Calculated properties

crystal, symmetry, system, theory, remark, result
interstitial H near the interface of HfO2 on Si(001), -, "3.7 Å into the Si from interface 1, the upper (001) face of Si against HfO2, bonded to 2 Si at charge +1, bonded to 1 Si at charge -1", HISS, one site in one model; its depth differs with its charge; the same calculation in HSE06 missed its lab check, transition level above valence band of Si (+1/-1) 1.11 eV
one Ag atom adsorbed on 4% biaxially tensile-strained free-standing pristine monolayer 1H-MoS₂, -, -, rev-vdW-DF2 on r²SCAN+rVV10 geometries, not checked against measurements, barrier to pass through the sheet from where it lands 3.42 eV
monoclinic hafnium dioxide, -, "complex formed by an O-site vacancy and a Zr substitutional on Hf, on the O site with 3 Hf neighbours at a mean 2.08 Å, net spin 1 μB at charge +1 and 0 μB at charge 0, in a metastable form at charge 0", r2SCAN meta-GGA, such values missed their lab check, "relaxation energy (charge +1, from the geometry of charge 0) 0.97 eV; Huang Rhys factor (charge +1, from the geometry of charge 0) 30; effective phonon energy (charge +1, along the +1/0 configuration coordinate) 26 meV; relaxation energy (charge 0, from the geometry of charge +1) 0.89 eV; Huang Rhys factor (charge 0, from the geometry of charge +1) 29; effective phonon energy (charge 0, along the +1/0 configuration coordinate) 24 meV"
dehydrated amorphous SiO₂ surface exposing strained silicon atoms and bearing 1.4 free OH groups per square nanometer, -, "C atom (in C6H16NSi; bonded to H, N and 2 C; one of 2 alike) of reacted SiH3(NiPr2) (split into C6H16NSi (on O) and H (on Si)), coverage 0.69 per nm²", HSE06 ΔSCF on r²SCAN+rVV10 geometries, "its lab check passed, but had no case like this; one small patch, and a learned potential made the glass; the surface is metastable, as it has a lower form; other products may be lower", "core-level C 1s binding energy (from the vacuum level of the adsorbate-free surface, calibrated to one measured line) 291.25 eV"
a free-standing (10-10) film of 6 cation layers cut from wurtzite (P63mc) GaN, -, "in-plane lattice relaxed, with areas as cut, bare", r²SCAN+rVV10, not checked against measurements, "spacing between cation layers 1 and 2 (counted from the surface, mean of both faces) 2.672 Å; spacing between cation layers 2 and 3 (counted from the surface, mean of both faces) 2.734 Å; spacing between cation layers 3 and 4 (counted from the surface, mean of both faces) 2.740 Å"
bare TiN(100), -, "reaction WF6 → WF5* + F* at a full inhibitor layer of aniline (bound by aniline → C6H6N* + ½ H2; 4.5 per nm²), less one molecule per cell,, 1.78 nm² cell, gas at 10 Pa", transition-state theory on rev-vdW-DF2//r²SCAN+rVV10, "not checked against measurements; from a constrained structure, not a true saddle; the adsorbed precursor is ionized, so this holds only at about one per cell; the rate leaves out the wait in a deeper state, so may be far too fast; the top may be a constrained point on the way into the layer; with estimated vibrations", "log10 of the net rate per site in s⁻¹, ignoring competing reactions (250 °C) 2.1; log10 of the net rate per site in s⁻¹, ignoring competing reactions (400 °C) 1.7; log10 of the net rate per site in s⁻¹, ignoring competing reactions (550 °C) 1.5"
amorphous indium gallium zinc oxide with an atomic ratio of In:Ga:Zn = 1:1:2, -, "O atom (bonded to 1 In, 1 Ga and 2 Zn; 3.69 Å from the defect) at interstitial H (charge +1; as a hydroxyl; nearest metals Ga at 2.3 Å, Zn at 2.4 Å, Zn at 2.5 Å, Zn at 2.6 Å and In at 3.1 Å)", r2SCAN meta-GGA, such values missed their lab check; a learned potential made the glass, quadrupole coupling C_Q of ¹⁷O 3.94 MHz; field-gradient asymmetry η 0.41
an isolated pair of neutral Li and K atoms, -, "lowest electronic state found, relative to the separate atoms", scalar-relativistic CCSD(T), not checked against measurements, interaction energy (1.2 Å apart) 12.40 eV; interaction energy (1.3 Å apart) 8.591 eV; interaction energy (1.4 Å apart) 6.046 eV; interaction energy (1.5 Å apart) 4.334 eV; interaction energy (1.6 Å apart) 3.166 eV; interaction energy (1.8 Å apart) 1.749 eV
"O vacancy with extra H and F, near the a-HfO₂/a-InGa₃Zn₂O₈ interface", -, 0.7 Å into the amorphous InGa3Zn2O8 from interface 1, r2SCAN meta-GGA, one site in one model; includes a wider rearrangement of the stack; the passivant doesn't stay bonded at the defect; not checked against measurements, binding energy (positive if bound) relative to a free H atom and a free F atom (charge +1 before and after) 6.97 eV
amorphous Al2O3 with 7.2 OH per nm², -, "reaction O-H* + Ru(dmbd)(CO)3 → O-Ru(CO)3(dmbd·H)* (Ru(dmbd)(CO)3 = tricarbonyl(2,3-dimethylbutadiene)ruthenium), 1.11 nm² cell", HSE06-D3(BJ)//r²SCAN+rVV10, r2SCAN+rVV10 missed its lab check on barriers; a lower path may exist; one patch of a glass that a learned potential made; the slab has a lower form, activation barrier (from the adsorbed state) 1.31 eV; transition-state energy (relative to the separated reactants) 0.27 eV
appearance of H⁺ from gaseous MoHF₄ under electron impact (co-products: MoF₄ + 2 e⁻), -, -, ωB97M-V//ωB97X-D3(BJ), not checked against measurements, thermochemical threshold energy at 0 K 15.19 eV
amorphous ZrO2, -, "one Kr atom, at one cell's lowest site, centred 2.1 Å from the nearest atom of the undisturbed glass, closest contact Kr to O 2.70 Å, at rest", r²SCAN+rVV10, a learned potential made the glass; bonds of the glass change, harmonic wavenumber of the guest with the glass held still (highest mode) 150 cm-1; harmonic wavenumber of the guest with the glass held still (2nd highest mode) 130 cm-1; harmonic wavenumber of the guest with the glass held still (3rd highest mode) 110 cm-1
gas-phase dissociative ionization e⁻ + OMCTS → C7H21O4Si4 (SMILES C[Si]1O[Si](C)(C)O[Si](C)(C)O[Si](C)(C)O1) + CH3⁺ + 2 e⁻, -, parent molecule: octamethylcyclotetrasiloxane, PBE0-D3(BJ)//ωB97X-D3(BJ), not checked against measurements, thermochemical threshold energy at 0 K 13.95 eV
metallic rhodium (Rh), Fm3̄m, in hydrostatic tension, r2SCAN meta-GGA, "run without spin, though a magnetic state lies lower at the highest stress", hydrostatic tensile stress (at 0.8% mean linear strain) 6.29 GPa; hydrostatic tensile stress (at 2% mean linear strain) 14.3 GPa; hydrostatic tensile stress (at 4% mean linear strain) 24.3 GPa; hydrostatic tensile stress (at 6% mean linear strain) 31.0 GPa; hydrostatic tensile stress (at 8% mean linear strain) 35.3 GPa
MoOCl₄* dissociation to MoCl₄* + O* on Cl/Mo(110) with 5.3 Cl atoms/nm², -, 1.12 nm² cell, rev-vdW-DF2, "the saddle has no imaginary mode on a rigid slab; the layer rearranges into a higher form than its reference, and a lower one may exist; the barrier may be too low, as DFT didn't follow the whole path", Mo-O distance in the transition state (breaking bond) 2.61 Å; net Bader charge on the adsorbate in the transition state -2.07 e; zero-point correction to the forward barrier -0.01 eV
O-loss channel forming MnBr₂⁻ in DEA to gaseous MnOBr₂, -, -, CCSD(T)//ωB97X-D3(BJ), not checked against measurements; some of this molecule's thresholds have a large triples correction; spin-contaminated, thermochemical threshold energy at 0 K 0.96 eV
CH₂NH adsorbed on the Ni/Si-terminated NiSi(111) surface, -, -, detailed balance with unit sticking on rev-vdW-DF2, this method missed its lab check on binding energies, log10 of the desorption rate constant in s⁻¹ (200 °C) -7.0; log10 of the desorption rate constant in s⁻¹ (300 °C) -2.6; log10 of the desorption rate constant in s⁻¹ (400 °C) 0.4
an adlayer of OH on Hf/N-terminated HfN(100), -, 1.03 nm² cell, rev-vdW-DF2, the surface itself rearranges; lies above a mixture of thinner and denser layers in rev-vdW-DF2; the program warned about an electronic state, work function (10.7 per nm²) 4.26 eV; mean Bader charge per adsorbate (10.7 per nm²) -0.63 e
gas-phase dissociative ionization e⁻ + SnCl2(NMe3) → SnCl(NMe3) + Cl⁺ + 2 e⁻, -, -, r²SCAN-D4//ωB97X-D3(BJ), not checked against measurements, thermochemical threshold energy at 0 K 17.20 eV
one Au atom on free-standing pristine monolayer 1H-MoSe2, -, -, rev-vdW-DF2 on r²SCAN+rVV10 geometries, the same calculation in r2SCAN+rVV10 missed its lab check, "binding energy (at its deepest site, against the free atom, positive if bound) 0.94 eV; energy relative to the free atom (at the transition state for passing through) 2.99 eV"
wurtzite aluminium nitride, -, "interstitial C, charge +4, C3v symmetry, atom: the defect's C, with 3 N and 3 Al as neighbours", r2SCAN meta-GGA, -, "on-site force constant (stiffest axis, with all other atoms held) 50.8 eV/Å²; on-site force constant (middle axis, with all other atoms held) 50.6 eV/Å²; on-site force constant (softest axis, with all other atoms held) 22.9 eV/Å²"
IGZO (ZnInGaO₄), R3m, "Sc substitutional on Zn, ordered model, charge +1, no free-carrier scattering, 1e20 defects/cm³", r²SCAN + T-matrix and Boltzmann transport, "this method missed its lab check on dopants that give free carriers; the real, disordered material conducts heat much less well", mean phonon-defect scattering rate from the mass change alone (0.5 THz) 0.00050 ns⁻¹; mean phonon-defect scattering rate from the mass change alone (1 THz) 0.0084 ns⁻¹; mean phonon-defect scattering rate from the mass change alone (1.5 THz) 0.046 ns⁻¹; mean phonon-defect scattering rate from the mass change alone (2 THz) 0.18 ns⁻¹; mean phonon-defect scattering rate from the mass change alone (3 THz) 2.4 ns⁻¹; mean phonon-defect scattering rate from the mass change alone (4 THz) 7.6 ns⁻¹
the aqueous equilibrium [In(H2O)6]³⁺ + C8H4O4²⁻ ⇌ [In(C8H5O4)(OH)(H2O)4]⁺ + H2O, -, "ligand, in any protonation state: phthalate", PBE0-D3(BJ)/SMD//B3LYP-D4 with no outer waters, the same calculation in ωB97M-V/SMD missed its lab check; the method's mean absolute error on like measurements is 8.8 log units, log10 of the binding constant at 25 °C 17.0
SiC, P63mc, "basal 30° Shockley partial, 4H polytype, Burgers vector 1/3⟨1-100⟩, line along ⟨11-20⟩, glide plane (0001), core structure: shuffle set, without the glide set's core column, dipole array with cores 17 Å apart", r2SCAN meta-GGA, "this method missed its lab check; the cell has little or no gap, so it may not be converged; the structures' cores lie at unlike spacings", core energy above that of the lowest structure in r2SCAN (mean of the C and Si cores) 0.868 eV/Å
Li₄La₃Ge₄, Immm, "r2SCAN structure, axes a < b < c", LAK + Boltzmann transport with a constant mean free path, the same calculation in r2SCAN missed its lab check; so anisotropic that a polycrystal's value can lie far from the mean, ordinary weak-field Hall coefficient at 295 K (negative if electron-like) (field along a) -7.19 ×10⁻¹⁰ m³/C; ordinary weak-field Hall coefficient at 295 K (negative if electron-like) (field along b) 14.1 ×10⁻¹⁰ m³/C; ordinary weak-field Hall coefficient at 295 K (negative if electron-like) (field along c) 13.0 ×10⁻¹⁰ m³/C; ordinary weak-field Hall coefficient at 295 K (negative if electron-like) (averaged over directions) 6.63 ×10⁻¹⁰ m³/C
elemental silicon-I, -, "substitutional Sb dopant, with the pure elements as reservoirs", r²SCAN with HSE06 band edges, not checked against measurements, formation energy with Fermi level in mid gap 0.68 eV; most stable charge with Fermi level in mid gap 1 e
the aqueous equilibrium [Cu(H2O)6]²⁺ + CHN4⁻ ⇌ [Cu(CHN4)(H2O)4]⁺ + 2 H2O, -, "ligand, in any protonation state: tetrazolate", ωB97M-V/SMD//B3LYP-D4 with no outer waters, this method missed its lab check; the method's mean absolute error on like measurements is 8.1 log units, log10 of the binding constant at 25 °C 9.0; standard Gibbs energy of reaction at 25 °C -51.1 kJ/mol
β-Si3N4(0001) with 6.0 NH2 and 6.0 NH per nm², -, "N atom (in C7H13HfN2; bonded to 2 C and Hf; accepting an H bond from N) of the adsorbed product of the step N-Hf(C5H5)(NMe2)2* + NH3 → N-Hf(C5H5)(NH2)(NMe2)* + HNMe2 (earlier: HfCp(NMe2)3 binds at N-H and loses NMe2 as HNMe2), coverage 0.67 per nm²", r²SCAN on r²SCAN+rVV10 geometries, the product may have lower forms, "Bader charge of N (ground state) -1.30 e; Bader charge of N (with the core hole, counting its charge) -1.20 e; adsorbate's gain of Bader electrons with the core hole (which overstates the charge transfer) 0.15"
H-terminated Si(001)-(2×1) under −1.5% biaxial strain, -, "neutral Sn atom on Si's site, 2.29 nm² cell", r²SCAN+rVV10, "its k-points omit Γ, so the gap may be too wide", "highest occupied level of the slab (with Sn in the sixth atomic layer, relative to vacuum) -4.98 eV; lowest unoccupied level of the slab (with Sn in the sixth atomic layer, relative to vacuum) -3.70 eV; highest occupied level of the slab (with Sn in the ninth atomic layer, relative to vacuum) -4.97 eV; lowest unoccupied level of the slab (with Sn in the ninth atomic layer, relative to vacuum) -3.70 eV"
one K atom on free-standing graphene with a divacancy whose 4 rim atoms each carry one H, -, -, rev-vdW-DF2 on r²SCAN+rVV10 geometries, the same calculation in r2SCAN+rVV10 missed its lab check, "binding energy (at its deepest site, against the free atom, positive if bound) 1.36 eV; energy relative to the free atom (at the transition state for passing through) 2.97 eV; energy relative to an adatom on the pristine sheet (at its deepest site) -0.11 eV; energy relative to an adatom on the pristine sheet (at the transition state for passing through) 4.21 eV"
the reaction PH3* → PH2* + H* on Al/Ni-terminated NiAl(110), -, -, r²SCAN+rVV10//rev-vdW-DF2, not checked against measurements, reaction energy (each species adsorbed separately) -0.53 eV
"polar orthorhombic ZrO₂ whose cation sites are 12.5% Y and 6.25% Si, with 3.12% of the O sites vacant to compensate", -, "stress-free, one quasi-random Zr26Y4Si2O62 cell", DFT-LDA, not checked against measurements, computed band gap (counting any defect levels) 3.77 eV